Q: What does rev-vdW-DF2 on r2SCAN+rVV10 geometries give for the reaction P-O + HF → P-F + H-O of one molecule with one P-O bond in P-doped amorphous SiO2 (PSG) with eight Si atoms for every P atom (simulation cell Si32P4O74) (arithmetic mean across 3 typical bonds) (remark: the same calculation in r2SCAN+rVV10 missed its lab check on reaction energies; the glass is a bond-switching model)?
A: The reaction energy (from the free gas and the empty glass, negative if favourable) is -0.04 eV.

Q: What does rev-vdW-DF2//r2SCAN+rVV10 give for the etch step (*Si)2(*SiF)Si• + PF5(g) → (*Si)2(*SiF)SiF + PF4(g) (the dangling bond taking F from PF5) on Si(100)-(2×1) slab fully F-capped at the dimers, one F per dimer atom (surface unit cell of 1.18 nm²) (remark: not checked against measurements)?
A: The reaction energy (from the separated reactants to the separated products) is -0.27 eV.

Task: estimate the rev-vdW-DF2 result for Ru(Me-amd)2(CO) adsorbed on Ru(10-15) (Me-amd: N,N'-dimethylacetamidinate) (remark: some starts fell apart, so it may be short-lived).
Answer: shortest bond from adsorbate Ru to surface Ru 2.59 Å, shortest bond from adsorbate N to surface Ru 2.08 Å, shortest bond from adsorbate C to surface Ru 2.05 Å, longest C-N bond length within the adsorbate 1.49 Å, longest C-C bond length within the adsorbate 1.51 Å and longest Ru-N bond length within the adsorbate 2.31 Å

Task: estimate the r2SCAN result for interstitial C in RuSi (space group Pm-3m) (most stable site, C next to 2 Si and 4 Ru, C taken from diamond) (remark: not checked against measurements).
Answer: solution energy (without zero-point energy) 3.53 eV

Task: estimate the PBEsol on rescaled r2SCAN geometries result for an unsupported 1.21-nm-thick nanosheet with (110) faces, made of Rh (space group Fm-3m) (thickness: 9 atomic layers, top-side adsorbate: ordered Cl at 9.8 atoms/nm², temperature: 300 K, transport direction: [1-10]) (remark: not checked against measurements; functionals differ widely on its moments; the adsorbed atoms are so close that they probably repel and overlap).
Answer: ballistic conductance per width 25.6 G₀/nm, ballistic conductance per cross-sectional area 1.65 ×10¹⁵ S/m², ratio to the bulk's ballistic conductance per area 0.708, ratio to the bulk's conductivity (at the same constant relaxation time) 0.521 and ratio to the clean film's ballistic conductance (along the same crystal direction) 0.938

Task: estimate the r2SCAN ΔSCF on HSE06 geometries result for a Si atom (bonded to 4 O at 1.58 to 1.62 Å; 6.0 Å from the defect's centre; 3.4 Å into the amorphous SiO2 from the interface) at interstitial O (charge 0; 6.2 Å into the amorphous SiO2 from the interface) in a stack of orthorhombic HfO2(100)/amorphous SiO2 stack (remark: atoms' shifts narrowly missed their lab check; one small model of the interface; the frozen core made Si's shifts 12% too large in test molecules).
Answer: core-level Si 2p binding-energy shift (relative to the mean line inside the amorphous SiO2 without the defect) 0.08 eV

Q: What does HSE06 on r2SCAN geometries give for an In atom (bonded to 4 O at 2.05 to 2.12 Å) in amorphous In-Zn oxide (In:Zn = 2:1) (defect-free, quenched sample 1) (remark: such values missed their lab check, which had only other elements; a learned potential made the glass)?
A: The quadrupole coupling C_Q of ¹¹⁵In is 203 MHz.

Q: What does rev-vdW-DF2 give for CH2C(C)N adsorbed on Si-terminated hexagonal MoSi2(10-11)?
A: The C-N bond length within the adsorbate is 1.36 Å.

Q: What does B2GP-PLYP-D3(BJ)//ωB97X-D3(BJ) give for gaseous GaBr2I (name: dibromoiodogallium)?
A: The vertical ionization energy is 10.03 eV.

Task: estimate the optB88-vdW//r2SCAN+rVV10 result for MoCl5 adsorbed on a full inhibitor layer of butanethiol (bound by BuSH → C4H9S* + H*; 5.1 per nm²), less one molecule per cell, on bare C54-phase TiSi2(001) (1.57 nm² surface unit cell) (remark: not checked against measurements; includes a rearrangement of the surface; the slab has a lower form).
Answer: molecular adsorption energy (negative if bound) -1.99 eV

Task: estimate the rev-vdW-DF2 result for CH3O on IrAl(110) with mixed Al/Ir termination (1.02 nm² surface supercell).
Answer: work function (1.0 per nm²) 4.60 eV, mean Bader charge per adsorbate (1.0 per nm²) -0.80 e, work function (2.9 per nm²) 3.58 eV, mean Bader charge per adsorbate (2.9 per nm²) -0.82 e, work function (3.9 per nm²) 3.29 eV and mean Bader charge per adsorbate (3.9 per nm²) -0.82 e

Q: What does B2GP-PLYP-D3(BJ)//ωB97X-D3(BJ) give for dissociative ionization of gaseous Ru(O)H into RuH + O⁺ + 2 e⁻ by electron impact (remark: not checked against measurements)?
A: The thermochemical threshold energy at 0 K is 18.76 eV.

Task: estimate the ωB97M-V//ωB97X-D3(BJ) result for gaseous BMeEt (name: ethyl(methyl)boron).
Answer: B 2p share of the orbital emptied by vertical ionization 57 %, B 2s share of the orbital emptied by vertical ionization 15 %, H 1s share of the orbital emptied by vertical ionization 13 %, C 2p share of the orbital emptied by vertical ionization 5 %, share of the orbital emptied by vertical ionization that lies outside the free atoms' occupied shells 8 % and root-mean-square radius of the orbital emptied by vertical ionization 1.6 Å

Task: estimate the transition-state theory on r2SCAN+rVV10 result for the reaction Mo(CO)5* + H2 → Mo(CO)4(H2)* + CO on TiN(111), with a full layer of O in the places of the next N, and H on one O in three, carrying the product of Mo(CO)6 → Mo(CO)5* + CO (0.93 nm² cell, gas at 10 Pa) (remark: not checked against measurements; the ligand could probably leave far faster unaided; the precursor's own reaction is doubtful; the saddle may be that of another motion).
Answer: log10 of the net rate per site in s⁻¹, ignoring competing reactions (150 °C) -7.6, log10 of the net rate per site in s⁻¹, ignoring competing reactions (250 °C) -5.1, log10 of the net rate per site in s⁻¹, ignoring competing reactions (350 °C) -3.3 and log10 of the net rate per site in s⁻¹, ignoring competing reactions (450 °C) -2.0

Task: estimate the detailed balance with unit sticking on rev-vdW-DF2 result for CH3NCH2 adsorbed on Si-terminated IrSi(011) (axes b < a < c) (remark: this method missed its lab check on binding energies).
Answer: log10 of the desorption rate constant in s⁻¹ (200 °C) 0.0, log10 of the desorption rate constant in s⁻¹ (300 °C) 3.0 and log10 of the desorption rate constant in s⁻¹ (400 °C) 5.1

Q: What does r2SCAN + T-matrix and Boltzmann transport give for Zr on Al's site in zinc-blende AlP (space group F-43m) (charge +1, no free-carrier scattering, 1e20 defects/cm³) (remark: this method missed its lab check on dopants that give free carriers)?
A: The lattice thermal conductivity at 300 K (with only the defect's mass change) is 53.7 W/(m K).

Task: estimate the r2SCAN+rVV10 result for AlMe3 adsorbed on bare Ge(100), with buckled dimers (p(2×2)) (undissociated, 0.78 molecules/nm²) (remark: this method missed its lab check; at best metastable, as a reacted form is lower in r2SCAN+rVV10).
Answer: adsorption energy (against half a free Al2Me6 molecule) -0.26 eV

Q: What does PBEsol ΔSCF on r2SCAN+rVV10 geometries give for an S atom (bonded to H and C, and to Mo of the surface) of intact adsorbed PhSH on Mo(110), with half a layer of O in threefold hollows (2×1) (coverage 0.89 per nm²) (remark: not checked against measurements)?
A: The core-level S 2p3/2 binding-energy shift (relative to S bonded to H and C in gaseous PhSH, after adding the adsorbate-free surface's work function) is -0.41 eV.

Q: What does ωB97M(2)//PBE0-D3(BJ) give for the gas-phase reaction MnCp(CO)2(NCMe) → MnCp(CO)2 + MeCN (NCMe: acetonitrile) (remark: this method missed its lab check; far from the other functionals; a ground state's spin is unsure)?
A: The bond dissociation enthalpy at 298 K is 206.0 kJ/mol.

Task: estimate the harmonic transition-state theory on RPBE//rev-vdW-DF2 result for Co(0001): cyclo[CH2CH2CH2CH2CH2]* → cyclo[CH2CH2CH2CH2CH]* + H*.
Answer: log10 of the backward rate constant in s⁻¹ (300 °C, per site at unit coverages) 9.2 and log10 of the reaction probability per collision from the gas (300 °C) -15.6

Q: What does PBEsol + Boltzmann transport with a constant relaxation time give for Rh3YSi2 (space group P6/mmm) (r²SCAN geometry) (remark: the same calculation in r2SCAN missed its lab check on Hall coefficients for a constant mean free path; so anisotropic that a polycrystal's value can lie far from the mean)?
A: The ordinary weak-field Hall coefficient at 295 K (negative if electron-like) (field along a) is 0.677 ×10⁻¹⁰ m³/C, the ordinary weak-field Hall coefficient at 295 K (negative if electron-like) (field along c) is -6.64 ×10⁻¹⁰ m³/C and the ordinary weak-field Hall coefficient at 295 K (negative if electron-like) (averaged over directions) is -1.76 ×10⁻¹⁰ m³/C.

Q: What does DD-r2SCAN give for Te_O in β-Ga2O3 (space group C2/m) (3-coordinate O site, mean O–Ga bond length 1.91 Å, spin-only moments 1 μB (charge +3) and 0 μB (charge +2)) (remark: one charge is never the lowest (negative U); the host also self-traps holes; such values missed their lab check)?
A: The vertical emission energy if radiative (hole capture at charge +2) is 0.97 eV and the vertical photoionization energy (hole release from charge +3) is 3.33 eV.

Q: What does r2SCAN give for an O atom (bonded to 3 Zn at 1.81 to 1.89 Å) in amorphous Ga-Zn-O with Ga:Zn = 1:2 (pristine, quenched model 1) (remark: such values missed their lab check; a learned potential made the glass)?
A: The quadrupole coupling C_Q of ¹⁷O is 2.85 MHz and the field-gradient asymmetry η is 0.25.

Q: What does transition-state theory on rev-vdW-DF2//r2SCAN+rVV10 give for the reaction As (adatom) + Ge (top layer) → As (top layer) + Ge (adatom) (an adatom's exchange into the top layer) on otherwise bare Si(001)-2×1 surface with a full top layer of Ge atoms (surface cell area 2.36 nm²) (remark: not checked against measurements)?
A: The log10 of the rate constant of crossing the barrier in s⁻¹ (400 °C) is 8.6, the log10 of the rate constant of crossing the barrier in s⁻¹ (600 °C) is 9.6, the log10 of the rate constant of crossing the barrier in s⁻¹ (800 °C) is 10.2 and the log10 of the rate constant of crossing the barrier in s⁻¹ (1000 °C) is 10.6.